Computed values

With optB88-vdW//rev-vdW-DF2, we obtain for the reaction MoH2(EtCp)2* → MoH2(cyclo[C(CH2CH2)CHCHCHCH])(EtCp)* + H* on Mo(110) precovered with 1.7 (EtCp) per nm² (1.75 nm² cell) (remark: the same calculation in rev-vdW-DF2 missed its lab check on clean surfaces' barriers) an Ea,app (from the gas-phase reactant) of -2.56 eV and an ETS(covered) − ETS(clean), both relative to the gas phase of 1.24 eV.